Ca2H2O2ClBr (space group P3m1) / SevenNet-0 (machine-learned potential) / shear modulus (Hill average): 15.97 GPa / Young's modulus (Hill average): 41.90 GPa / elastic constant C11: 71.33 GPa / elastic constant C12: 29.09 GPa / elastic constant C13: 25.82 GPa / elastic constant C33: 42.85 GPa
Ge4Se3Te (space group Cmmm) / DFT (LDA) / shear modulus (Hill average): 50.02 GPa / Young's modulus (Hill average): 120.0 GPa / Poisson's ratio (Hill average): 0.199 / longitudinal speed of sound in a polycrystal: 4.654 km/s / transverse speed of sound in a polycrystal: 2.853 km/s / elastic Debye temperature: 334.0 K
vanadium arsenide VAs<sub>4</sub> (space group C2/c) / PET-OMat-S (machine-learned potential) / shear modulus (Hill average): 45.89 GPa / Young's modulus (Hill average): 113.8 GPa / Poisson's ratio (Hill average): 0.240 / longitudinal speed of sound in a polycrystal: 4.787 km/s / transverse speed of sound in a polycrystal: 2.799 km/s / elastic Debye temperature: 341.1 K
intermetallic Ti<sub>2</sub>CuAl (space group P4/mmm) / EAM (force field) (remark: doubtful: it relaxed to a cell whose proportions differ from the given one's by over 8%) / shear modulus (Hill average): 36.81 GPa / Young's modulus (Hill average): 98.65 GPa / elastic constant C11: 135.1 GPa / elastic constant C12: 90.24 GPa / elastic constant C13: 90.25 GPa / elastic constant C33: 117.1 GPa
CdZn2Se2S (space group Cc) / PET-MAD-S 1.6 (machine-learned potential) / shear modulus (Hill average): 24.88 GPa / Young's modulus (Hill average): 65.61 GPa / highest zone-centre vibration of the computed cell: 301.9 cm⁻¹ / energy of mixing from CdZn2Se3 and CdZn2S3 in the Cc structure: 0.735 meV/atom / Poisson's ratio (Hill average): 0.319 / longitudinal speed of sound in a polycrystal: 4.279 km/s
intermetallic VNi<sub>5</sub> (space group P-62m) / MACE-MPA-0 (machine-learned potential) / shear modulus (Hill average): 84.85 GPa / Young's modulus (Hill average): 225.3 GPa / elastic constant C11: 351.4 GPa / elastic constant C12: 175.2 GPa / elastic constant C13: 129.2 GPa / elastic constant C33: 387.9 GPa
intermetallic Au<sub>3</sub>Pd<sub>2</sub>In (space group P-6m2) / PET-OMat-S (machine-learned potential) / shear modulus (Hill average): 22.37 GPa / Young's modulus (Hill average): 63.20 GPa / elastic constant C11: 126.9 GPa / elastic constant C12: 104.6 GPa / elastic constant C13: 113.7 GPa / elastic constant C33: 209.3 GPa
intermetallic LaZr<sub>3</sub> (space group P-6m2) / PET-OMat-S (machine-learned potential) / shear modulus (Hill average): 26.83 GPa / Young's modulus (Hill average): 70.29 GPa / elastic constant C11: 99.63 GPa / elastic constant C12: 47.67 GPa / elastic constant C13: 36.93 GPa / elastic constant C33: 112.3 GPa
gold silver silicide Au<sub>5</sub>AgSi (space group P4/mmm) / DFT-PBEsol / shear modulus (Hill average): 34.20 GPa / Young's modulus (Hill average): 95.46 GPa / elastic constant C11: 191.5 GPa / elastic constant C12: 128.4 GPa / elastic constant C13: 132.7 GPa / elastic constant C33: 199.7 GPa
Cs2Au2ZrS3Se (space group P1) / DFT-PBEsol / shear modulus (Hill average): 17.52 GPa / Young's modulus (Hill average): 44.19 GPa / Poisson's ratio (Hill average): 0.261 / longitudinal speed of sound in a polycrystal: 2.973 km/s / transverse speed of sound in a polycrystal: 1.690 km/s
intermetallic LiTi<sub>2</sub>Ir<sub>3</sub> (space group P4/mmm) / SevenNet-l3i5 (machine-learned potential) / shear modulus (Hill average): 58.91 GPa / Young's modulus (Hill average): 163.0 GPa / elastic constant C11: 257.5 GPa / elastic constant C12: 212.7 GPa / elastic constant C13: 210.9 GPa / elastic constant C33: 325.8 GPa
Ba<sub>4</sub>SiGeO<sub>4</sub>Se<sub>4</sub> (space group Pm) / MACE-MPA-0 (machine-learned potential) / shear modulus (Hill average): 17.59 GPa / Young's modulus (Hill average): 45.27 GPa / Poisson's ratio (Hill average): 0.287 / longitudinal speed of sound in a polycrystal: 3.426 km/s / transverse speed of sound in a polycrystal: 1.873 km/s / elastic Debye temperature: 214.5 K